1. hexagonal GaN, complex of a Zn atom occupying a Ga lattice site and a Mn atom occupying a Ga lattice site, charge -1, spin 2, about Cs symmetry, nucleus: Ga with 4 N at 1.92 to 1.95 Å, 3.2 Å from the atom with the most spin, mean of 2 alike: DD-PBE0 on HSE06 geometries quadrupole coupling eQVzz/h of ⁶⁹Ga -4.28 MHz, net spin on the atom (in its Voronoi cell) 0.012 electrons
2. monoclinic Ga2O3, Pd atom occupying a Ga lattice site, charge -1, spin 1, on the Ga site with 6 O at a mean 2.00 Å, about Cs symmetry, nucleus: Ga with 4 O at 1.84 Å, 3.29 Å from the atom with the most spin: DD-PBE0 on HSE06 geometries (remark: the sign means little, as η is near 1) quadrupole coupling eQVzz/h of ⁶⁹Ga -21.2 MHz